Calculated properties

Bi$_{20}$Se$_3$ (0001) (space group R$\bar{3}$m); r²SCAN+D4; surface energy σ: 0.24 J/m²
ThZr2O6 (space group P-1), (001) surface; r2SCAN; surface energy σ: 0.81 J/m²
GeS$_2$ (100) (space group I$\bar{4}$2d); r2SCAN; surface energy σ: 0.25 J/m²
In$_2$P$_3$N$_7$ (100) (space group Cmc2$_1$); r2SCAN; surface energy σ: 0.33 J/m²
CaCdSi2P4 (space group Pc), (110) surface; r2SCAN (remark: may be polar); surface energy σ: 0.70 J/m²
Pd$_5$Au$_4$Sn (151) (space group Cmmm); PBEsol; surface energy σ: 1.29 J/m²
LiMg$_3$IrPtGa$_2$ (101) (space group P$\bar{4}$m2); r²SCAN+rVV10 (remark: perhaps lowered by a distortion); surface energy σ: 1.21 J/m²
Sr$_2$InPaO$_6$ (112) (space group P2$_1$/c); r2SCAN; surface energy σ: 1.16 J/m²